{"formula": "amorphous In2O3", "case": "O atom (bonded to 3 In; 3.47 Å from the defect) at interstitial H (charge -1; as a hydroxyl; nearest metals In at 2.6 Å, In at 2.7 Å, In at 2.8 Å, In at 2.9 Å and In at 2.9 Å)", "xc": "r2SCAN", "remark": "not checked against measurements; a learned potential made the glass; it may ionize in a larger cell; metals trap two of the electrons, and in HSE06 such forms are almost never as stable as charge +1; includes a lasting rearrangement of the glass; without the cell's charged background, about 0.2 eV higher per unit of positive charge; with the core hole its sign may differ", "initial-state contribution to the O 1s binding energy shift from the average over O atoms in the defect-free film [eV]": -0.21, "O 1s BE shift (initial state only, same atom, defective minus pristine) [eV]": 0.01}